First-principles data

## Mo$_2$As$_3$ (C2/m, No. 12)
r2SCAN meta-GGA results
ρ(300 K) for 8 nm × 8 nm wire (r2SCAN, SOC-corrected where applicable): 128.5 μΩ·cm
r2SCAN Drude scattering time τ of electrons at 300 K, including any SOC correction: 9.6 fs
phonon-limited resistivity at 77 K from the Ziman formula (r2SCAN, including any spin-orbit correction): 16.84 μΩ·cm
plasma frequency (r2SCAN, with any SOC correction): 2.06 eV
d ln ρ$_e$-ph/dT at T = 300 K (r2SCAN, SOC-corrected where applicable): 0.370 % per K
ratio of the largest to the smallest principal resistivity: 2.68